| Compound | Symmetry | Method | Average volume per atom [A^3/atom] |
|---|---|---|---|
| LaZn₂GeN | #63 | r2SCAN meta-GGA | 17 |